First-principles data

optB88-vdW//rev-vdW-DF2 gives NH₂/Rh(211) (1.07 nm² cell) (remark: the surface itself rearranges) an average formation energy per adsorbate with respect to NH₃ and H₂ gases, 15.0 adsorbates/nm² of 0.11 eV.
RPBE//rev-vdW-DF2 gives an adlayer of atomic B on Co(0001) (0.85 nm² cell) (remark: not checked against measurements; the surface itself rearranges; lies above a mixture of thinner and denser layers in rev-vdW-DF2) an average formation energy per adsorbate with respect to BH₃ and H₂ gases, 16.5 adsorbates/nm² of -0.80 eV and an average formation energy per adsorbate with respect to BH₃ and H₂ gases, 18.8 adsorbates/nm² of -0.81 eV.
rev-vdW-DF2 predicts that an adlayer of atomic P on Si-terminated tetragonal MoSi2(112) (1.24 nm² cell) (remark: not checked against measurements; the surface itself rearranges; lies above a mixture of thinner and denser layers in rev-vdW-DF2) has an average formation energy per adsorbate with respect to PH₃ and H₂ gases, 9.7 adsorbates/nm² of -0.61 eV.
RPBE//rev-vdW-DF2 predicts that CN/Ru(0001) (1.02 nm² cell) has an adlayer formation energy per adsorbate at 8.8 nm⁻², from CH₄(g), NH₃(g) and H₂(g) of 2.94 eV, an adlayer formation energy per adsorbate at 9.8 nm⁻², from CH₄(g), NH₃(g) and H₂(g) of 3.13 eV and an adlayer formation energy per adsorbate at 13.8 nm⁻², from CH₄(g), NH₃(g) and H₂(g) of 3.88 eV.
optB88-vdW//rev-vdW-DF2 gives an adlayer of Cp on Si-terminated C54-TiSi2(111) (1.82 nm² cell) (remark: not checked against measurements; lies above a mixture of thinner and denser layers in rev-vdW-DF2) an average formation energy per adsorbate with respect to CH₄ and H₂ gases, 2.8 adsorbates/nm² of 5.50 eV.
optB88-vdW//rev-vdW-DF2 gives an adlayer of atomic H on Si-terminated CoSi2(111) (1.12 nm² cell) (remark: not checked against measurements) an average formation energy per adsorbate at a coverage of 0.9 nm⁻², relative to gas-phase H₂ of -0.31 eV, an average formation energy per adsorbate at a coverage of 2.7 nm⁻², relative to gas-phase H₂ of -0.34 eV, an average formation energy per adsorbate at a coverage of 5.4 nm⁻², relative to gas-phase H₂ of -0.28 eV, an average formation energy per adsorbate at a coverage of 10.8 nm⁻², relative to gas-phase H₂ of -0.25 eV, an average formation energy per adsorbate at a coverage of 13.5 nm⁻², relative to gas-phase H₂ of -0.26 eV and an average formation energy per adsorbate at a coverage of 16.1 nm⁻², relative to gas-phase H₂ of -0.18 eV.
r2SCAN+rVV10//rev-vdW-DF2 predicts that an adlayer of atomic P on Ni(111) (0.85 nm² cell) (remark: not checked against measurements) has an average formation energy per adsorbate with respect to PH₃ and H₂ gases, 1.2 adsorbates/nm² of -1.59 eV, an average formation energy per adsorbate with respect to PH₃ and H₂ gases, 4.7 adsorbates/nm² of -1.59 eV, an average formation energy per adsorbate with respect to PH₃ and H₂ gases, 7.1 adsorbates/nm² of -1.49 eV, an average formation energy per adsorbate with respect to PH₃ and H₂ gases, 9.4 adsorbates/nm² of -1.36 eV, an average formation energy per adsorbate with respect to PH₃ and H₂ gases, 11.8 adsorbates/nm² of -1.24 eV and an average formation energy per adsorbate with respect to PH₃ and H₂ gases, 14.2 adsorbates/nm² of -1.08 eV.
optB88-vdW//rev-vdW-DF2 predicts that CH adlayer on the Al/Sc-terminated Al₃Sc(111) surface (1.16 nm² cell) (remark: not checked against measurements; the surface itself rearranges; lies above a mixture of thinner and denser layers in rev-vdW-DF2) has an average formation energy per adsorbate with respect to CH₄ and H₂ gases, 6.9 adsorbates/nm² of 1.12 eV.
RPBE//rev-vdW-DF2 gives Al/Ir-terminated IrAl(110) bearing a Cp adlayer (1.79 nm² cell) (remark: not checked against measurements) an average formation energy per adsorbate with respect to CH₄ and H₂ gases, 0.6 adsorbates/nm² of 6.36 eV, an average formation energy per adsorbate with respect to CH₄ and H₂ gases, 1.1 adsorbates/nm² of 6.45 eV, an average formation energy per adsorbate with respect to CH₄ and H₂ gases, 1.7 adsorbates/nm² of 6.47 eV, an average formation energy per adsorbate with respect to CH₄ and H₂ gases, 2.2 adsorbates/nm² of 6.49 eV, an average formation energy per adsorbate with respect to CH₄ and H₂ gases, 2.8 adsorbates/nm² of 6.75 eV and an average formation energy per adsorbate with respect to CH₄ and H₂ gases, 3.9 adsorbates/nm² of 6.99 eV.
r2SCAN+rVV10//rev-vdW-DF2 gives an adlayer of atomic H on Si-terminated TaSi2(10-12) (1.53 nm² cell) (remark: not checked against measurements) an average formation energy per adsorbate at a coverage of 0.7 nm⁻², relative to gas-phase H₂ of -0.46 eV, an average formation energy per adsorbate at a coverage of 2.0 nm⁻², relative to gas-phase H₂ of -0.46 eV, an average formation energy per adsorbate at a coverage of 3.9 nm⁻², relative to gas-phase H₂ of -0.36 eV, an average formation energy per adsorbate at a coverage of 7.9 nm⁻², relative to gas-phase H₂ of -0.29 eV, an average formation energy per adsorbate at a coverage of 9.8 nm⁻², relative to gas-phase H₂ of -0.27 eV and an average formation energy per adsorbate at a coverage of 13.8 nm⁻², relative to gas-phase H₂ of -0.25 eV.
optB88-vdW//rev-vdW-DF2 gives a Cp adlayer on Si-terminated NbSi₂(101̄2) (2.05 nm² cell) (remark: not checked against measurements; lies above a mixture of thinner and denser layers in rev-vdW-DF2) an average formation energy per adsorbate with respect to CH₄ and H₂ gases, 4.9 adsorbates/nm² of 5.83 eV.
r2SCAN+rVV10//rev-vdW-DF2 predicts that an adlayer of CH on Al-terminated γ-TiAl(110) (1.37 nm² cell) (remark: not checked against measurements; the surface itself rearranges; the slab's lower magnetic state isn't used) has an average formation energy per adsorbate with respect to CH₄ and H₂ gases, 8.8 adsorbates/nm² of 1.22 eV.
r2SCAN+rVV10//rev-vdW-DF2 predicts that a layer of atomically adsorbed C on the (010) facet of ScSi terminated by scandium and silicon (indexed with c < a < b) (1.16 nm² cell) (remark: not checked against measurements; the surface itself rearranges; lies above a mixture of thinner and denser layers in rev-vdW-DF2) has an average formation energy per adsorbate with respect to CH₄ and H₂ gases, 6.9 adsorbates/nm² of 2.31 eV and an average formation energy per adsorbate with respect to CH₄ and H₂ gases, 8.6 adsorbates/nm² of 2.23 eV.
r2SCAN+rVV10//rev-vdW-DF2 gives an atomic Pt adlayer on platinum (111) (1.29 nm² cell) (remark: not checked against measurements; at best metastable in rev-vdW-DF2; lies above a mixture of thinner and denser layers in rev-vdW-DF2) an integral formation energy per adsorbate at 15.5 nm⁻², Pt(s) reference of 0.05 eV.
rev-vdW-DF2 gives atomic C adlayer on Si/Ti-terminated Ti₅Si₃(0001) (1.44 nm² cell) (remark: not checked against measurements; the surface itself rearranges; a forced packing, past saturation) an average formation energy per adsorbate with respect to CH₄ and H₂ gases, 16.0 adsorbates/nm² of 1.43 eV.
rev-vdW-DF2 predicts that an adlayer of SiH3 on Ni-terminated δ-Ni2Si(100) (axes b < a < c) (1.05 nm² cell) (remark: not checked against measurements) has an average formation energy per adsorbate with respect to SiH₄ and H₂ gases, 7.6 adsorbates/nm² of -0.79 eV.
optB88-vdW//rev-vdW-DF2 predicts that an adlayer of Cp on Si-terminated TiSi(210) (axes b < c < a) (0.97 nm² cell) (remark: not checked against measurements) has an average formation energy per adsorbate with respect to CH₄ and H₂ gases, 1.0 adsorbates/nm² of 4.55 eV.
r2SCAN+rVV10//rev-vdW-DF2 predicts that atomic nitrogen overlayer on the molybdenum (111) surface (1.2 nm² cell) has an average formation energy per adsorbate at a coverage of 0.8 nm⁻², relative to gas-phase N₂ of -1.66 eV and an average formation energy per adsorbate at a coverage of 5.8 nm⁻², relative to gas-phase N₂ of -1.69 eV.
r2SCAN+rVV10//rev-vdW-DF2 gives CN adlayer/ε-TaN(101̄1) (N-terminated) (1.12 nm² cell) (remark: not checked against measurements; the surface itself rearranges; a forced packing, past saturation) an adlayer formation energy per adsorbate at 12.5 nm⁻², from CH₄(g), NH₃(g) and H₂(g) of 3.09 eV.
RPBE//rev-vdW-DF2 gives a layer of adsorbed SiF on silicon-terminated Mo₃Si (110) (1.35 nm² cell) (remark: not checked against measurements; at best metastable in rev-vdW-DF2) an adlayer formation energy per adsorbate at 12.6 nm⁻², from HF(g), SiH₄(g) and H₂(g) of -0.73 eV and an adlayer formation energy per adsorbate at 13.3 nm⁻², from HF(g), SiH₄(g) and H₂(g) of -0.65 eV.
rev-vdW-DF2 predicts that atomic H adlayer on N/Ti-terminated TiN(100) (1.07 nm² cell) (remark: not checked against measurements; at best metastable in rev-vdW-DF2) has an average formation energy per adsorbate at a coverage of 13.0 nm⁻², relative to gas-phase H₂ of 0.40 eV, an average formation energy per adsorbate at a coverage of 20.5 nm⁻², relative to gas-phase H₂ of 0.48 eV and an average formation energy per adsorbate at a coverage of 22.4 nm⁻², relative to gas-phase H₂ of 0.49 eV.
r2SCAN+rVV10//rev-vdW-DF2 gives atomic nitrogen overlayer on the iridium (211) surface (1.09 nm² cell) (remark: the surface itself rearranges) an average formation energy per adsorbate at a coverage of 11.0 nm⁻², relative to gas-phase N₂ of 0.15 eV, an average formation energy per adsorbate at a coverage of 13.7 nm⁻², relative to gas-phase N₂ of 0.46 eV, an average formation energy per adsorbate at a coverage of 16.4 nm⁻², relative to gas-phase N₂ of 0.71 eV and an average formation energy per adsorbate at a coverage of 17.4 nm⁻², relative to gas-phase N₂ of 0.77 eV.
RPBE//rev-vdW-DF2 gives an adlayer of NH2 on Al/Ni-terminated NiAl(110) (0.94 nm² cell) (remark: not checked against measurements; the surface itself rearranges; at best metastable in rev-vdW-DF2; may be far too high, as forms that rebuild the surface were set aside) an average formation energy per adsorbate with respect to NH₃ and H₂ gases, 13.8 adsorbates/nm² of 0.68 eV.
optB88-vdW//rev-vdW-DF2 predicts that BH/Cu(111) (0.9 nm² cell) (remark: at best metastable in rev-vdW-DF2) has an average formation energy per adsorbate with respect to BH₃ and H₂ gases, 17.7 adsorbates/nm² of -0.87 eV and an average formation energy per adsorbate with respect to BH₃ and H₂ gases, 22.2 adsorbates/nm² of -0.69 eV.